{"compound": "hexagonal Co", "space_group": "P63/mmc, #194", "system": "step along [1-210] (that of faces tilted towards (10-10)) on the (10-11) surface, (20-21) vicinal slab, no reconstruction, step height 1 layer, terrace width 8.0 Å, short first interlayer spacing on the terrace, second-lowest-energy step-edge termination (PBEsol), minimum coordination number 6 at Co", "method": "GGA-PBEsol", "remark": "the same calculation in r2SCAN+rVV10 missed its lab check; depends on the convention for the terraces' area, here their perpendicular projection", "step energy per repeat unit along the edge [meV]": 495, "step energy per unit length [meV/Å]": 201.7}
{"compound": "cubic TiN", "space_group": "Fm-3m, #225", "system": "B step (close-packed, with a triangular microfacet) on the Ti-ended (111) surface, (332) vicinal, 13.8 Å terraces, step height 1 layer, no reconstruction, 2nd-lowest-energy edge termination (PBEsol, midpoint μ), min. CN = 2 at Ti, N deficit 0.33 atoms/period vs bulk + terraces", "method": "LDA on rescaled PBEsol geometries", "remark": "the same calculation in r2SCAN+rVV10 missed its lab check; the unreconstructed terrace may be unstable against steps", "step energy per repeat unit at the midpoint of the pure-element chemical potential limits [meV]": 942, "ledge energy per unit length at the centre of the chemical potential window set by the pure elements [meV/Å]": 318.6, "step energy per repeat unit under Ti-rich conditions (Δμ_Ti = 0 relative to elemental Ti) [meV]": 216, "step energy per repeat unit under N-rich conditions (Δμ_N = 0 relative to elemental N) [meV]": 1668}